DFT results

Cs2GeCl5Br [I4mm] (+1.6% uniaxial strain along [110]) was studied in PBEsol, where its energy relative to the unstrained cell equals 0.304 meV/atom and its uniaxial stress, positive in tension equals 0.202 GPa.

orthorhombic Ga2BN2P [#44] (under uniaxial strain of +2% in the [001] direction) was studied in r2SCAN, where its energy relative to the unstrained cell equals 3.623 meV/atom and its uniaxial stress, positive in tension equals 5.094 GPa.